Computed values

Calculations on interstitial boron in cubic gallium monoarsenide (charge state -1) with GGA-PBEsol (remark: from a small supercell, whose images affect the defect strongly) yield a d(B–Ga) for the 3rd–4th nearest Ga atoms of 3.21 Å and a spring constant for stretching between boron and the 3rd to 4th closest gallium atoms of 0.3 eV/Å².